formula; symmetry; system; theory; cell volume per atom [Å³ per atom]
V2Mn12P7; P-6; -; DFT (PBE); 11.9
tetragonal Mg₃F₂Br₄; I4/mmm; -1.2% isotropic strain within the (001) plane; RPBE; 27.0
monoclinic RuCo₂NiSi₈; Cm; -; DFT (PBEsol); 13.2
hexagonal Y₂ScAlO₆; P-6m2; -; AM05; 12.6